Calculated properties

With r2SCAN+rVV10, we obtain for As2 Ge3 P1 (C2/m) a shortest Ge–P distance of 2.34 Å, a shortest Ge–As distance of 2.44 Å and a closest Ge–Ge contact distance of 2.45 Å.
Calculations on double perovskite Ca2TiSiO6 with DFT-r2SCAN yield a shortest Si–O distance of 1.78 Å, a shortest Ti–O distance of 1.93 Å and a shortest Ca–O distance of 2.62 Å.
With DFT-r2SCAN, we obtain for Cu1 O6 Rh1 Sr3 (C2/c) a shortest Cu–O distance of 1.97 Å, a shortest Rh–O distance of 1.99 Å and a shortest Sr–O distance of 2.48 Å.
With r2SCAN+rVV10, we obtain for F8 Ga1 Ge2 K1 (P-1) a shortest Ga–F distance of 1.81 Å, a shortest Ge–F distance of 1.82 Å and a shortest K–F distance of 2.58 Å.
Calculations on Hf3ZrGa2 (Fmm2) with DFT-r2SCAN yield a closest Ga–Ga contact distance of 2.66 Å, a shortest Hf–Ga distance of 2.85 Å and a shortest Zr–Ga distance of 2.86 Å.
With r2SCAN+rVV10, we obtain for Ba1 Cu1 Si1 (P4/nmm) a shortest Cu–Si distance of 2.38 Å and a shortest Ba–Si distance of 3.33 Å.
With DFT-r2SCAN, we obtain for SrAl2O4 (strontium monoaluminate) (P21) a shortest Al–O distance of 1.74 Å and a shortest Sr–O distance of 2.51 Å.
Calculations on I2 O1 Pa1 (R3m) with r2SCAN+rVV10 yield a shortest Pa–O distance of 2.25 Å and a shortest Pa–I distance of 3.27 Å.
With DFT-r2SCAN, we obtain for Ni12 P7 Zr2 (P-6) a shortest Ni–P distance of 2.14 Å and a shortest Zr–P distance of 2.77 Å.
Calculations on Sr2CoWO6 (P-1) with r2SCAN+U yield a shortest W–O distance of 1.92 Å, a shortest Co–O distance of 2.08 Å and a shortest Sr–O distance of 2.52 Å.
With DFT-r2SCAN, we obtain for Ag2GaAlS4 (I-4) a shortest Al–S distance of 2.26 Å, a shortest Ga–S distance of 2.28 Å and a shortest Ag–S distance of 2.56 Å.
With DFT-r2SCAN, we obtain for Sr6CaSn(BO3)6 (R-3) a shortest B–O distance of 1.36 Å, a shortest Sn–O distance of 2.05 Å, a shortest Ca–O distance of 2.36 Å and a shortest Sr–O distance of 2.50 Å.
With DFT-r2SCAN, we obtain for langasite-type barium tantalum gallium silicate a shortest Si–O distance of 1.59 Å, a shortest Ga–O distance of 1.82 Å, a shortest Ta–O distance of 1.99 Å and a shortest Ba–O distance of 2.69 Å.
Calculations on O11 P1 W3 (P212121) with r2SCAN+U yield a shortest P–O distance of 1.52 Å and a shortest W–O distance of 1.82 Å.
Calculations on Cr1 Pt2 Se6 (C2/m) with r2SCAN+rVV10 yield a shortest Pt–Se distance of 2.50 Å and a shortest Cr–Se distance of 2.52 Å.
Calculations on B2 RuGa (Pm-3m) with DFT-r2SCAN yield a shortest Ru–Ga distance of 2.60 Å.
With r2SCAN+rVV10, we obtain for Ag2 Ge1 Hg1 Se4 (I-42m) a shortest Ge–Se distance of 2.38 Å, a shortest Ag–Se distance of 2.61 Å and a shortest Hg–Se distance of 2.69 Å.
With DFT-r2SCAN, we obtain for ordered ZnSe0.25S0.75 (P-43m) a shortest Zn–S distance of 2.34 Å and a shortest Zn–Se distance of 2.42 Å.
Calculations on ordered MoTe1.5Se0.5 (Pm) with r2SCAN+rVV10 yield a shortest Mo–Se distance of 2.50 Å and a shortest Mo–Te distance of 2.68 Å.
With r2SCAN+rVV10, we obtain for ordered Cd0.875Zn0.125Te (F-43m) a shortest Zn–Te distance of 2.68 Å and a shortest Cd–Te distance of 2.80 Å.
With DFT-r2SCAN, we obtain for Lu3Al5O12 (Ia-3d) a shortest Al–O distance of 1.76 Å and a shortest Lu–O distance of 2.28 Å.
Calculations on Au1 Ba3 Cu1 (C2/m) with r2SCAN+rVV10 yield a closest Cu–Cu contact distance of 2.41 Å, a shortest Ba–Cu distance of 3.15 Å and a shortest Ba–Au distance of 3.31 Å.
Calculations on La1 Pd1 (Cmcm) with DFT-r2SCAN yield a closest Pd–Pd contact distance of 3.03 Å and a shortest La–Pd distance of 3.08 Å.
Calculations on ordered Hg0.5Zn0.5Te (I-42d) with r2SCAN+rVV10 yield a shortest Zn–Te distance of 2.63 Å and a shortest Hg–Te distance of 2.82 Å.
With r2SCAN+U+rVV10, we obtain for TiBr2 (titanium(II) bromide) (P-3m1) a shortest Ti–Br distance of 2.71 Å.
Calculations on Br8 Ir1 Rb1 Tl2 (P2/m) with r2SCAN+rVV10 yield a shortest Ir–Br distance of 2.46 Å, a shortest Tl–Br distance of 2.99 Å and a shortest Rb–Br distance of 3.43 Å.
With DFT-r2SCAN, we obtain for full-Heusler MgPd2Sb a shortest Mg–Pd distance of 2.81 Å and a shortest Pd–Sb distance of 2.81 Å.
Calculations on Ag2 Bi1 S4 Sb1 (Imma) with DFT-r2SCAN yield a shortest Ag–S distance of 2.76 Å, a shortest Sb–S distance of 2.78 Å and a shortest Bi–S distance of 2.83 Å.
With r2SCAN+rVV10, we obtain for GaBi (gallium bismide) (P4/nmm) a shortest Ga–Bi distance of 2.87 Å.
With DFT-r2SCAN, we obtain for Nb3 S6 V1 (P6322) a shortest V–S distance of 2.43 Å and a shortest Nb–S distance of 2.48 Å.
Calculations on stannite Cu2ZnGeSe4 (I-42m) with DFT-r2SCAN yield a shortest Cu–Se distance of 2.39 Å, a shortest Ge–Se distance of 2.41 Å and a shortest Zn–Se distance of 2.48 Å.
Calculations on SrC2-II (C2/c) with DFT-r2SCAN yield a closest C–C contact distance of 1.25 Å and a shortest Sr–C distance of 2.76 Å.